First-principles data

PBEsol gives monoclinic In2Al2SeS3 (Cm) (remark: doubtful: the cell and its end members may not have kept one structure) an E_mix (ref. InAlS2 and InAlSe2, both C2/m) of 7.771 meV per atom.